DFT results

HSE06 hybrid DFT run on rhombohedral LAO (R-3c), Zn-on-Al substitution, lowest formation energy configuration for each q (remark: rough, as the host's stress is far from linear; the supercell may bias an open shell's anisotropy; not checked against measurements) finished: CTL (0/-1) referenced to the valence band edge, cell volume changed hydrostatically by +1.5% = 0.449 eV, (0/-1) charge transition level above the VBM at +2% biaxial strain in the (001) plane = 0.438 eV, ε(0/-1) − E_VBM for the lowest-energy orientation under [100] uniaxial stress at -1% strain = 0.381 eV, ε(0/-1) − E_VBM for the lowest-energy orientation under [100] uniaxial stress at +1% strain = 0.418 eV